DFT results

Within r2SCAN + T-matrix, In on Si's site in 4H-SiC [P63mc] (4H polytype, hexagonal (h) Si site, charge -1) (remark: not checked against measurements; the defect's scattering is probably a little low; a weak resonance can come from the cell's size) is found to have a resonant phonon-scattering frequency of 4.4 THz.